First-principles data

compound  system  theory  remark  segregation energy ΔE_seg from a bulk Mo substitutional site (negative if bound) [eV]
grain-boundary Sn in bcc Mo, S3 (112)[11̄0] symmetric tilt boundary  replacing Mo at the most compressed boundary site, coverage of one solute atom per 0.73 nm²  r2SCAN meta-GGA  this method missed its lab check  0.00